Calculated properties

Calculations on holes in triclinic PdTeI2 (space group P-1) with HSE06 + spin-orbit coupling yield a peak thermoelectric power factor per relaxation time at 300 K for a thermopower magnitude of 100 μV/K or more of 8.3 ×10¹⁰ W/(m K² s).

With HSE06 + spin-orbit coupling, we obtain for conduction electrons in trigonal CdMg4S5 (space group P3m1) a maximum PF/τ at 300 K of 1.8 ×10¹⁰ W/(m K² s), a maximum PF/τ at 600 K of 3.4 ×10¹⁰ W/(m K² s) and a maximum PF/τ at 900 K of 4.9 ×10¹⁰ W/(m K² s).

Calculations on conduction electrons in orthorhombic Ba4P2O (space group Cmce) with HSE06 + spin-orbit coupling yield a maximum PF/τ at 900 K of 17 ×10¹⁰ W/(m K² s).

Calculations on holes in monoclinic Bi2GeO5 (space group C2/c) with HSE06 + spin-orbit coupling (remark: The holes are so heavy that they may hop rather than move in bands, which the calculation assumes) yield a maximum PF/τ at 300 K of 12 ×10¹⁰ W/(m K² s), a maximum PF/τ at 600 K of 14 ×10¹⁰ W/(m K² s) and a maximum PF/τ at 900 K of 15 ×10¹⁰ W/(m K² s).

With HSE06 + spin-orbit coupling, we obtain for conduction electrons in rhombohedral Sn3As2Te2S4 (space group R-3m) a maximum PF/τ at 300 K of 9.4 ×10¹⁰ W/(m K² s), a maximum PF/τ at 600 K of 31 ×10¹⁰ W/(m K² s) and a maximum PF/τ at 900 K of 53 ×10¹⁰ W/(m K² s).

Calculations on holes in tetragonal Hf4Ba5S13 (space group I4/mmm) with r²SCAN + spin-orbit coupling (remark: The undoped crystal's own electrons and holes change the coefficient by 10 μV/K or more up to 10¹⁹ per cm³ at 900 K, and the second set's often at heavier doping and lower temperature too. Those values hang on the gap, and on giving electrons and holes the same relaxation time. r2SCAN usually makes a gap too narrow. HSE06 gives these bands a gap of 1.37 eV) yield a maximum PF/τ at 300 K of 16 ×10¹⁰ W/(m K² s), a maximum PF/τ at 600 K of 28 ×10¹⁰ W/(m K² s) and a maximum PF/τ at 900 K of 39 ×10¹⁰ W/(m K² s).

Calculations on holes in alpha-Sr2V2O7 (space group P-1) with r²SCAN + spin-orbit coupling (remark: The holes are so heavy that they may hop rather than move in bands, which the calculation assumes) yield a maximum PF/τ at 600 K of 3.6 ×10¹⁰ W/(m K² s) and a maximum PF/τ at 900 K of 3.9 ×10¹⁰ W/(m K² s).

With HSE06 + spin-orbit coupling, we obtain for holes in trigonal Bi2CaO6 (space group P-31m) (remark: The holes are so heavy that they may hop rather than move in bands, which the calculation assumes) a maximum PF/τ at 300 K of 17 ×10¹⁰ W/(m K² s), a maximum PF/τ at 600 K of 25 ×10¹⁰ W/(m K² s) and a maximum PF/τ at 900 K of 28 ×10¹⁰ W/(m K² s).